Simulation summary

When chalcopyrite CuAlS2 is calculated with DFT (r2SCAN), the elastic tensor component C66 is 52.7 GPa.

When CsCl-type TiFe is calculated with DFT (r2SCAN), the elastic tensor component C66 is 93.4 GPa.